At the hybrid DFT (HSE06) level, the (100) facet of zinc oxide (space group I4/m) (slab thickness = 8.2 Å) shows an ionization potential of 6.51 eV. Measurements on ZnO (P63mc) find an ionisation energy of 7.82 eV (photoemission threshold).